DFT results

- Mg$_3$PtAu$_2$(110) (P4/mmm, #123), slab thickness = 11.2 Å: r2SCAN+SOC (remark: doubtful) density of states within about 0.2 eV of the Fermi level 0.337 states/eV per atom
- Y$_2$Fe$_3$Al (P6$_3$/mmc, #194): PBEsol transverse speed of sound in a polycrystal 2.646 km/s, elastic Debye temperature 350.5 K
- LaRh$_6$Si$_3$Sb (P$\bar{6}$m2, #187): TPSS density of states within about 0.4 eV of the Fermi level 0.415 states/eV per atom
- IrRh$_3$Cu$_3$(0001) (P6$_3$/m, #176), slab thickness = 8.6 Å: r2SCAN+SOC density of states within about 0.2 eV of the Fermi level 1.072 states/eV per atom